ZrAgKTe2S (space group P21/m, monoclinic) was studied in r2SCAN+rVV10, where its formation energy equals -1.14 eV atom⁻¹. SiH (space group P-3m1, trigonal) was studied in r2SCAN+rVV10 (remark: no self-trapped carrier was found), where its hole self-trapping energy equals 0.00 eV. Within DFT-r2SCAN, the (2-10) surface of RbCuSc2Zr2F16 (space group P-1) is found to have an E_surf of 0.36 J/m^2. Within r2SCAN+U ΔSCF, scaled to measurement, CaThP2O8 (space group Pnma, orthorhombic) is found to have an estimated E_abs (Ce³⁺, lowest 4f→5d) of 4.10 eV. Hf2BeGe3Se (space group P4/nmm) was studied in DFT-r2SCAN, where its net magnetization equals 0.00 μB per atom. Within a learned potential, on a structure that the potential relaxed and DFT didn't, Pt5Mg3B (space group P-62m, hexagonal) is found to have a volume after relaxation with a machine-learning interatomic potential instead of DFT of 14.29 Å3/atom, a formation energy from a machine-learning potential on its own relaxed structure without DFT relaxation of -0.630 eV atom⁻¹ and an energy relative to competing phases from a machine-learning potential, on a geometry optimized with the potential but not with DFT of 51 meV per atom. Within r2SCAN+rVV10, CdSiP2 (space group Pna21, orthorhombic) is found to have a density ρ of 3.99 g cm⁻³, an energy relative to the most stable decomposition products of -118 meV per atom and a crystal binding energy relative to isolated atoms of 3.59 eV atom⁻¹. When CdSiP2 (chalcopyrite, I-42d) is measured, the density is 4 g/cm³. HfY2N2 (space group P-3m1, trigonal) was studied in DFT-r2SCAN, where its net magnetization equals 0.00 μB per atom.